| compound | space group | case | method | remark | result | expt. |
|---|---|---|---|---|---|---|
| TiMoB2O8 | I-4m2 | share: 16 | PBE0 with 16% exact exchange | - | PBE0 band gap with 16% exact exchange 2.87 eV | - |
| lutetium palladium cadmium antimonide LuPd₂CdSb₂ | No. 115 | - | DFT (PBEsol) | - | atomic volume 22 Å3/atom | - |
| SnGeOF₂ | No. 12 | - | hybrid DFT (HSE06) | - | calculated Eg (direct) 3.99 eV | - |
| H₂Si₂O₃ | No. 183 | - | hybrid DFT (HSE06) | - | calculated Eg (direct) 8.11 eV | - |
| magnesium beryllium arsenide MgBeAs₄ | No. 22 | - | hybrid DFT (HSE06) | - | atomic volume 21 Å3/atom | - |
| intermetallic CaScPt₂ | No. 225 | - | DFT (PBEsol) | - | atomic volume 18 Å3/atom | - |
| BaRhN | P4/mmm | - | PBE+D3 | - | total magnetic moment per atom 0.0 Bohr magnetons per atom | - |
| Rb₂NaY(BO₃)₂ | No. 164 | - | hybrid DFT (HSE06) | - | total magnetic moment per atom 0.0 Bohr magnetons per atom | - |
| niobium selenide NbSe₄ | No. 15 | - | r2SCAN, from the optical spectrum | - | ωp,intra 2.21 eV | - |
| molybdenum technetium aluminum silicide Mo₂TcAlSi₅ | No. 107 | - | DFT (r2SCAN) | - | atomic volume 13 Å3/atom | - |
| Ga₂GeI₈ | No. 12 | - | hybrid DFT (HSE06) | - | calculated bandgap 2.3 eV | - |
| Ra2LuSbO6 | Fm-3m | - | an optimally tuned hybrid (PBE-based) | - | tuned fraction of short-range exact exchange 24.8 %; spread Ω of the Wannier function used in the optimal tuning 1.46 Å² | - |
| barium aluminum silicide Ba₃Al₂Si₂ | No. 71 | - | DFT (r2SCAN) | - | line resistivity at 8 nm linewidth and 300 K (square cross-section, r2SCAN) 53.3 uOhm cm | - |
| magnesium tantalum nitride Mg₂TaN₃ | No. 9 | - | hybrid DFT (HSE06) | - | calculated bandgap 2.2 eV | - |
| barium gallium tin hydride BaGaSnH | No. 164 | - | r2SCAN with independent particles and G0W0's gap, at long wavelengths | - | zero-frequency birefringence at the independent-particle level 0.635; independent-particle refractive index in the long-wavelength limit 4.02 | - |
| intermetallic ZrAl₂ | No. 227 | - | DFT (r2SCAN) | - | total magnetic moment per atom 0.0 Bohr magnetons per atom | - |
| LiAgI2 | Pmc21 | - | r2SCAN+rVV10 | - | formation energy per atom -0.8 eV/atom | - |
| P₄O₆S₄ | No. 120 | - | r2SCAN+rVV10 | - | ρ_calc 2.18 g cm⁻³; energy above the convex hull of competing phases 29 meV/atom; cohesive energy per atom 4.47 eV/atom | - |
| Nb₂CS | No. 187 | - | DFT (r2SCAN) | - | ρ_calc 7.05 g cm⁻³; cohesive energy per atom 6.66 eV/atom; density of states at the Fermi level 0.232 per eV per atom | - |
| neodymium titanium oxide Nd₂Ti₂O₇ | No. 139 | - | DFT (r2SCAN) | - | optical permittivity ε_opt 5.06; frequency of the lowest Γ-point optical mode 73 cm-1; ω_max(Γ) with LO–TO splitting 1044 cm-1; average frequency ω_avg of the polar lattice vibrations 240 cm-1 | - |
| intermetallic Pb₆Sn | No. 166 | - | DFT (PBEsol) | - | Allen–Dynes logarithmic average frequency 5.3 meV; London penetration depth λL in the clean limit 34 nm; superconducting coherence length in the clean limit 142 nm; relative spread of the superconducting gap Δk across the Fermi surface 42 %; λ⟨ω²⟩ 46 meV² | - |
| Ca₆SiN₂Se | No. 65 | - | DFT (r2SCAN) | - | electron band mass 0.32 m_0 | - |
| LaY2Si | P-3m1 | - | DFT (r2SCAN) | the magnetic order is undecided | total magnetic moment per atom 0.1 Bohr magnetons per atom | - |
| lead tungsten oxide PbWO₄ | No. 141 | - | DFT (r2SCAN) | - | formation energy per atom -2.0 eV/atom | PbWO4 (I41/a): formation enthalpy = -1122 kJ/mol, or -1.938 eV/atom (298 K) |